Simulation summary

GGA-PBEsol predicts that KScSeTe(11$\bar{2}$0) (R3m) (6.1 Å slab) has a theoretical band gap E$_g$ of 0.95 eV.
HISS predicts that P substituting for O in SrLa2O4 (Fd-3m) (1 in 16) (remark: doubtful) has a theoretical largest energy gap near the Fermi level of 1.749 eV.
r2SCAN meta-GGA predicts that a neutral vacant Ti site (site 2 of 3) in Ti$_3$CuAl$_8$ (Imm2) (24-atom simulation cell) has a mean outward relaxation of the nearest neighbours around the defect of -0.007 Å and a largest host-atom relaxation distance of 0.067 Å.
r2SCAN meta-GGA gives BaLaFeO$_4$(100) (I4mm) (5.6 Å slab) a mean distance to the closest neighbouring atom of 2.100 Å, a film thickness measured between the outermost atomic centers of 4.207 Å and a shortest interatomic distance of 1.895 Å.
PET-OMat-S (machine-learned potential) gives neutral antisite Pd on the Rh sublattice in RhPd$_2$In$_4$ (I4/mmm) (vs. pure elements, 28 atoms/cell) an energy of formation of -0.11 eV.
r2SCAN+SOC predicts that FrCrSe$_2$(11$\bar{2}$0) (R3m) (3.9 Å slab) has a surface energy γ of 0.19 J/m2.
HSE06 hybrid DFT predicts that Ni substituting for Al in Pt3Al (I4/mcm) (12.5% Ni) has an electronic density of states near the Fermi level (within about 0.4 eV) of 0.588 states/eV per atom.
MACE-MPA-0 (machine-learned potential) gives a Ge substitutional on O (site 3 of 3) in SrTa$_4$O$_{11}$ (P6$_3$22) (substitution level 1/22) an energy of substitution of 7.54 eV.